Simulation summary

crystal; space group; case; functional; ionisation energy [eV]
Li2ZnGeO4; C2/m; (010) surface, 7.3 Å film; PBEsol; 5.85